Calculated properties

We ran PET-OMat-S (machine-learned potential) on the (010) surface plane of orthorhombic CoGeNiSi in Pmc2₁, #26 (11.7 Å thick film) and found that its surface energy is 1.88 J/m2. We ran PET-MAD-S 1.6 (machine-learned potential) on the (11-20) surface of Cs2HF in R-3m (8.8 Å film) and found that its surface energy is 0.24 J/m2. We ran PET-OMat-S+D3(BJ) (machine-learned potential) on the (110) surface of Sc4InN5 in I4/mmm (4.6 Å film) and found that its surface energy is 1.47 J/m2. When the (112̄0) surface plane of trigonal AlAs₂Ga₂P in P3m1, #156 (7.9 Å thick film) is calculated with DFT-PBEsol, the surface energy is 0.77 J/m2. We ran LAK on the (001) surface plane of cubic ClTl in Fm3̄m, #225 (16.3 Å thick film) (remark: doubtful: it includes the strain energy of another functional's geometry) and found that its surface energy is 0.14 J/m2. When the (11-20) surface of HfTaNbC3 in P3m1 (4.8 Å film) is calculated with DFT-r2SCAN (remark: doubtful: it includes the strain energy of another functional's geometry), the surface energy is 3.71 J/m2. We ran DFT-PBE on the (0001) surface of Re in P63/mmc (6.7 Å film) and found that its surface energy is 2.91 J/m2. When the (110) surface plane of tetragonal PW in I4₁md, #109 (6.8 Å thick film) is calculated with DFT-PBEsol, the surface energy is 2.14 J/m2. When the (100) surface plane of tetragonal B₂Mo₃ in P4/mbm, #127 (6.0 Å thick film) is calculated with DFT-PBE, the surface energy is 3.08 J/m2. When the (110) surface plane of AlSb (4.4 Å thick film) is calculated with PBEsol+D3(BJ) (remark: doubtful: it includes the strain energy of another functional's geometry), the surface energy is 0.72 J/m2. When the (110) surface plane of tetragonal S₂Si in I4̄2d, #122 (9.7 Å thick film) is calculated with PET-MAD-S 1.6 (machine-learned potential), the surface energy is 0.66 J/m2. When the (112̄0) surface plane of rhombohedral ordered In₀.₄Ga₀.₂Al₀.₄P in R3m, #160 (8.0 Å thick film) is calculated with BLYP (remark: doubtful: it includes the strain energy of another functional's geometry), the surface energy is 0.51 J/m2. We ran DFT-PBEsol on the (112̄0) surface plane of rhombohedral CGePb₂ in R3m, #160 (9.9 Å thick film) and found that its surface energy is 0.93 J/m2. We ran WC on the (112̄0) surface plane of rhombohedral AlAs₂Sc in R3̄m, #166 (7.6 Å thick film) (remark: doubtful: it includes the strain energy of another functional's geometry) and found that its surface energy is 1.00 J/m2. When the (010) surface plane of orthorhombic NbW in Cmmm, #65 (4.5 Å thick film) is calculated with WC (remark: doubtful: it includes the strain energy of another functional's geometry), the surface energy is 2.90 J/m2. We ran DFT-PBEsol on the (010) surface plane of orthorhombic InS (16.0 Å thick film) and found that its surface energy is 0.77 J/m2. We ran r2SCAN+rVV10 on the (110) surface plane of CsCl-type RuTi (10.9 Å thick film) (remark: doubtful: it includes the strain energy of another functional's geometry) and found that its surface energy is 3.13 J/m2. When the (111) surface of Au in Fm-3m (14.1 Å film) is calculated with PBE+D3 (remark: doubtful: it includes the strain energy of another functional's geometry), the surface energy is 1.51 J/m2. Experiment gives Au (Fm-3m) a mean surface energy of 1.4 J/m² (solid-vapor). When the (101̄0) surface plane of rhombohedral NiPd in R3̄m, #166 (4.6 Å thick film) is calculated with MACE-MPA-0 (machine-learned potential), the surface energy is 1.61 J/m2. We ran PW91 on the (112̄0) surface plane of hexagonal CuPt in P6̄m2, #187 (5.5 Å thick film) (remark: doubtful: it includes the strain energy of another functional's geometry) and found that its surface energy is 2.08 J/m2. When the (001) surface plane of NaCl-type ILi (11.8 Å thick film) is calculated with MACE-MPA-0 (machine-learned potential), the surface energy is 0.08 J/m2. When the (111) surface plane of L12 Co₃Ti (4.1 Å thick film) is calculated with PET-OMat-S (machine-learned potential), the surface energy is 2.18 J/m2. When the (100) surface plane of orthorhombic CoSiW in Pnma, #62 (6.0 Å thick film) is calculated with DFT-PBEsol, the surface energy is 3.45 J/m2. We ran DFT-PBEsol on the (110) surface plane of orthorhombic Co₃La₂ in Cmce, #64 (4.3 Å thick film) and found that its surface energy is 0.98 J/m2. We ran DFT-PBEsol on the (010) surface plane of monoclinic ordered In₀.₂₅Al₀.₇₅N in Cm, #8 (4.8 Å thick film) and found that its surface energy is 2.08 J/m2. We ran PET-OMat-S (machine-learned potential) on the (100) surface plane of monoclinic Ni₄Pt₃ in C2/m, #12 (16.0 Å thick film) and found that its surface energy is 2.46 J/m2. When the (112̄0) surface plane of trigonal AsGa₂N in P3m1, #156 (5.4 Å thick film) is calculated with PET-MAD-S 1.6 (machine-learned potential), the surface energy is 0.40 J/m2. We ran DFT-PBEsol on the (100) surface plane of tetragonal B₂CNi₂Y in I4/mmm, #139 (5.3 Å thick film) and found that its surface energy is 2.47 J/m2. When the (001) surface plane of orthorhombic GeNiTi in Pnma, #62 (7.1 Å thick film) is calculated with DFT-PBEsol, the surface energy is 2.59 J/m2. When the (0001) surface of AgMg3 in P63/mmc (12.2 Å film) is calculated with DFT-PBE (remark: doubtful: it includes the strain energy of another functional's geometry), the surface energy is 0.66 J/m2. When the (001) surface of MgZnO2 in I41/amd (6.5 Å film) is calculated with SevenNet-0 (machine-learned potential), the surface energy is 0.71 J/m2. When the (110) surface plane of orthorhombic AuCoFe₂ in Pmmm, #47 (6.5 Å thick film) is calculated with DFT-PBE, the surface energy is 1.56 J/m2.